Crystal, Symmetry, Theory, Result
TaYRa2O6, "Fm-3m, #225", "PBEsol, quasi-harmonic to first order", mean linear thermal expansion at 300 K by PBEsol 7.1 10⁻⁶/K; mean linear thermal expansion from 300 to 1000 K by PBEsol 8.0 10⁻⁶/K; mean Grüneisen parameter at 300 K by PBEsol 1.36; thermal pressure coefficient at 300 K by PBEsol 3.10 MPa/K
SnBe2Ir5Gd2, "P4/mbm, #127", "PBEsol, quasi-harmonic to first order", mean linear thermal expansion at 300 K by PBEsol 9.1 10⁻⁶/K; mean linear thermal expansion from 300 to 1000 K by PBEsol 9.8 10⁻⁶/K; mean Grüneisen parameter at 300 K by PBEsol 2.06
Al7Pt2Rh4, "R-3m, #166", "PBEsol, quasi-harmonic to first order", mean linear thermal expansion at 300 K by PBEsol 9.1 10⁻⁶/K; mean linear thermal expansion from 300 to 1000 K by PBEsol 9.9 10⁻⁶/K; mean Grüneisen parameter at 300 K by PBEsol 1.93; thermal pressure coefficient at 300 K by PBEsol 5.07 MPa/K
BaBe3O4, P-62c, "PBEsol, quasi-harmonic to first order", mean linear thermal expansion at 300 K by PBEsol 6.9 10⁻⁶/K; mean linear thermal expansion from 300 to 1000 K by PBEsol 9.4 10⁻⁶/K; mean Grüneisen parameter at 300 K by PBEsol 1.15
WSrKCsO5, "P4/nmm, #129", "PBEsol, quasi-harmonic to first order", mean linear thermal expansion at 300 K by PBEsol 17.4 10⁻⁶/K; mean linear thermal expansion from 300 to 1000 K by PBEsol 18.4 10⁻⁶/K; mean Grüneisen parameter at 300 K by PBEsol 1.35; thermal pressure coefficient at 300 K by PBEsol 2.68 MPa/K
MnMoP, "P-62m, #189", "PBEsol, quasi-harmonic to first order", mean linear thermal expansion at 300 K by PBEsol 7.3 10⁻⁶/K; mean linear thermal expansion from 300 to 1000 K by PBEsol 8.2 10⁻⁶/K; mean Grüneisen parameter at 300 K by PBEsol 2.03; thermal pressure coefficient at 300 K by PBEsol 6.24 MPa/K
Cu6KAs3, "Cm, #8", "PBEsol, quasi-harmonic to first order", mean linear thermal expansion at 300 K by PBEsol 21.9 10⁻⁶/K; mean Grüneisen parameter at 300 K by PBEsol 1.12
PbPdY, "P-62m, #189", "PBEsol, quasi-harmonic to first order", mean linear thermal expansion at 300 K by PBEsol 13.5 10⁻⁶/K; mean linear thermal expansion from 300 to 1000 K by PBEsol 14.0 10⁻⁶/K; mean Grüneisen parameter at 300 K by PBEsol 2.02; thermal pressure coefficient at 300 K by PBEsol 3.74 MPa/K; thermal expansion along a at 300 K by PBEsol 17.0 10⁻⁶/K; thermal expansion along b at 300 K by PBEsol 17.0 10⁻⁶/K
SnCdLu2O6, "R3, #146", "PBEsol, quasi-harmonic to first order", mean linear thermal expansion at 300 K by PBEsol 6.2 10⁻⁶/K; mean linear thermal expansion from 300 to 1000 K by PBEsol 7.4 10⁻⁶/K; mean Grüneisen parameter at 300 K by PBEsol 1.10; thermal pressure coefficient at 300 K by PBEsol 2.85 MPa/K
HfThN3, "Pbam, #55", "PBEsol, quasi-harmonic to first order", mean linear thermal expansion at 300 K by PBEsol 5.0 10⁻⁶/K; mean linear thermal expansion from 300 to 1000 K by PBEsol 6.1 10⁻⁶/K; mean Grüneisen parameter at 300 K by PBEsol 1.08; thermal pressure coefficient at 300 K by PBEsol 2.49 MPa/K
TiVMoB7, R-3m, "PBEsol, quasi-harmonic to first order", mean linear thermal expansion at 300 K by PBEsol 5.2 10⁻⁶/K; mean linear thermal expansion from 300 to 1000 K by PBEsol 7.3 10⁻⁶/K; mean Grüneisen parameter at 300 K by PBEsol 1.45; thermal pressure coefficient at 300 K by PBEsol 4.38 MPa/K
Mo2VC2, "Cmc21, #36", "PBEsol, quasi-harmonic to first order", mean linear thermal expansion at 300 K by PBEsol 5.0 10⁻⁶/K; mean linear thermal expansion from 300 to 1000 K by PBEsol 6.2 10⁻⁶/K; mean Grüneisen parameter at 300 K by PBEsol 1.51; thermal pressure coefficient at 300 K by PBEsol 4.25 MPa/K
NbCoBa2O6, "Fm-3m, #225", "PBEsol, quasi-harmonic to first order", mean linear thermal expansion at 300 K by PBEsol 9.2 10⁻⁶/K; mean linear thermal expansion from 300 to 1000 K by PBEsol 10.7 10⁻⁶/K; mean Grüneisen parameter at 300 K by PBEsol 1.76
ZrZnLu2O6, "Cmc21, #36", "PBEsol, quasi-harmonic to first order", mean linear thermal expansion at 300 K by PBEsol 8.2 10⁻⁶/K; mean linear thermal expansion from 300 to 1000 K by PBEsol 9.5 10⁻⁶/K; mean Grüneisen parameter at 300 K by PBEsol 1.55; thermal pressure coefficient at 300 K by PBEsol 4.27 MPa/K
Li2NaAs, "Fm-3m, #225", "PBEsol, quasi-harmonic to first order", mean linear thermal expansion at 300 K by PBEsol 34.9 10⁻⁶/K; mean Grüneisen parameter at 300 K by PBEsol 1.57; thermal pressure coefficient at 300 K by PBEsol 3.54 MPa/K
PbHgRh, "P4/mbm, #127", "PBEsol, quasi-harmonic to first order", mean linear thermal expansion at 300 K by PBEsol 13.3 10⁻⁶/K; mean linear thermal expansion from 300 to 1000 K by PBEsol 13.6 10⁻⁶/K; mean Grüneisen parameter at 300 K by PBEsol 1.94